Computed values

## C3H5NTe2 [P-1], at 1 GPa
HSE06+D3 results
volume: 14.0 Å3/atom

## TiSi2-type RuAl2, +3.6% uniaxial strain along [010]
PBEsol results
volume: 14.0 Å3/atom